DFT results

Crystal  Space group  Functional  Mixing energy relative to ZnTe and MgTe in the F-43m structure [meV atom⁻¹]
ZnMgTe2  #115  PBE+D3  17.34